{"compound": "SrRh", "space_group": "Pnma, no. 62", "method": "r2SCAN", "N(EF) [per eV per atom]": 0.46}